DFT results

With HSE06 with spin–orbit coupling, we obtain for holes in K2O2 in Cmce (remark: The holes are so heavy that they may hop rather than move in bands, which the calculation assumes) a Seebeck coefficient at 300 K (doping 1e+18 per cm³) of 715 μV/K, a Seebeck coefficient at 300 K (doping 1e+19 per cm³) of 517 μV/K, a Seebeck coefficient at 300 K (doping 1e+20 per cm³) of 326 μV/K and a Seebeck coefficient at 300 K (doping 1e+21 per cm³) of 175 μV/K.